intermetallic PtPdNi2 in P4mm, No. 99
functional: r²SCAN
unit cell dimension a: 2.697 angstrom
lattice parameter c: 7.121 angstrom